Formula, Space group, Functional, Result
La7Te8, "Fm-3m, no. 225", r²SCAN+rVV10, crystallographic density Dx 6.19 g/cm³; energy above the convex hull of competing phases 8 meV per atom; atomisation energy per atom 5.16 eV atom⁻¹; Fermi-level density of states 0.53 per eV per atom
BeSn(PO4)2, C2, r2SCAN, crystallographic density Dx 4.03 g/cm³; energy above the convex hull of competing phases 78 meV per atom; atomisation energy per atom 5.34 eV atom⁻¹
AsCd3InSSe2, "Pmm2, no. 25", r2SCAN, crystallographic density Dx 5.33 g/cm³; energy above the convex hull of competing phases 24 meV per atom; atomisation energy per atom 2.72 eV atom⁻¹
AgCuMgGeTe4, I-4, r2SCAN, crystallographic density Dx 5.36 g/cm³; atomisation energy per atom 2.99 eV atom⁻¹
Ba4Pt2Si, "I-42d, no. 122", r²SCAN+rVV10, crystallographic density Dx 7.01 g/cm³; atomisation energy per atom 4.34 eV atom⁻¹
B12Ta5Ti, "R-3m, no. 166", r2SCAN, crystallographic density Dx 11.08 g/cm³; energy above the convex hull of competing phases 38 meV per atom; atomisation energy per atom 7.37 eV atom⁻¹; Fermi-level density of states 0.27 per eV per atom
AgCuSiTe3, "Cc, no. 9", r2SCAN, crystallographic density Dx 5.74 g/cm³; energy above the convex hull of competing phases 21 meV per atom; atomisation energy per atom 3.14 eV atom⁻¹
AlCaF7Mn, "P2/m, no. 10", r²SCAN+U, crystallographic density Dx 2.92 g/cm³; energy above the convex hull of competing phases 54 meV per atom
CsMo3S3, P63/m, optB86b-vdW, crystallographic density Dx 5.25 g/cm³; energy above the convex hull of competing phases -56 meV per atom
TlCdZn2O4, I-42m, r2SCAN, crystallographic density Dx 7.31 g/cm³; energy above the convex hull of competing phases 129 meV per atom; atomisation energy per atom 3.35 eV atom⁻¹; Fermi-level density of states 0.41 per eV per atom
RhSnTh, "P-62m, no. 189", r²SCAN+rVV10, crystallographic density Dx 11.26 g/cm³; energy above the convex hull of competing phases -117 meV per atom; atomisation energy per atom 6.21 eV atom⁻¹; Fermi-level density of states 0.22 per eV per atom
MgSb2, "Immm, no. 71", r²SCAN+rVV10, crystallographic density Dx 5.73 g/cm³; energy above the convex hull of competing phases 140 meV per atom; atomisation energy per atom 2.60 eV atom⁻¹; Fermi-level density of states 0.37 per eV per atom